SnPb4Se2Te3 [R3m] / GFN1-xTB (tight binding) / bulk modulus: 99 GPa